DFT results

r2SCAN gives the boron–copper complex (B_{Si}–Cuᵢ) in α-quartz silicon(IV) oxide (net spin 1 μB at charge +1 and 0 μB at charge 0) (remark: such energies were too low in their lab check) a vertical emission energy if radiative (electron capture at charge +1) of 3.49 eV, a vertical photoionization energy (electron release from charge 0) of 5.72 eV, a vertical emission energy if radiative (hole capture at charge 0) of 0.88 eV and a vertical photoionization energy (hole release from charge +1) of 3.12 eV.
HISS gives substitutional cobalt on the aluminum site (Co_{Al}) in wurtzite aluminium nitride in No. 186 (net spin 5 μB at charge +1 and 4 μB at charge 0) (remark: such values missed their lab check) a vertical emission energy if radiative (electron capture at charge +1) of 5.42 eV, a vertical photoionization energy (electron release from charge 0) of 6.54 eV, a vertical emission energy if radiative (hole capture at charge 0) of 0.08 eV and a vertical photoionization energy (hole release from charge +1) of 1.20 eV.
HISS predicts that the lanthanum–vacancy complex (La_{Zr}–V_{O}) in ordered Hf₀.₅Zr₀.₅O₂ in No. 7 (on the O site with 1 Hf + 2 Zr neighbours at a mean 2.11 Å, net spin 1 μB at charge 0 and 0 μB at charge -1) (remark: such values missed their lab check) has a vertical emission energy if radiative (electron capture at charge 0) of 0.39 eV and a vertical photoionization energy (electron release from charge -1) of 2.18 eV.
r2SCAN predicts that Co on La's site in hexagonal La2O3 in P-3m1 (net spin 4 μB at charge 0 and 3 μB at charge -1) (remark: the host also self-traps holes; such energies were too low in their lab check) has a vertical emission energy if radiative (hole capture at charge -1) of 0.70 eV and a vertical photoionization energy (hole release from charge 0) of 2.84 eV.
HSE06 predicts that substitutional silver on the titanium site (Ag_{Ti}) in antiferrodistortive strontium titanium trioxide (net spin 0 μB at charge +1 and 1 μB at charge 0) (remark: the same atoms are lower as another defect; one charge is never the lowest (negative U); depends on the cell's size; may include a distortion of the host itself; such energies were too low in their lab check) has a vertical emission energy if radiative (electron capture at charge +1) of 1.26 eV and a vertical photoionization energy (hole release from charge +1) of 2.09 eV.
r2SCAN predicts that the sulfur–vacancy complex (S_{O}–V_{O}) in baddeleyite-type hafnium(IV) oxide (on the O site with 3 Hf neighbours at a mean 2.08 Å and the O site with 3 Hf neighbours at a mean 2.08 Å, net spin 0 μB at charge +2 and 1 μB at charge +1, in a metastable form at charge +1) (remark: it has rearranged away from the named sites; such energies were too low in their lab check) has a vertical emission energy if radiative (electron capture at charge +2) of 0.16 eV and a vertical photoionization energy (electron release from charge +1) of 2.15 eV.
HSE06 gives substitutional technetium on the zirconium site (Tc_{Zr}) in monoclinic zirconium(IV) oxide in No. 14 (net spin 1 μB at charge -4 and 0 μB at charge -5) (remark: one charge is never the lowest (negative U); the host also self-traps holes; such energies were too low in their lab check) a vertical emission energy if radiative (hole capture at charge -5) of 4.01 eV.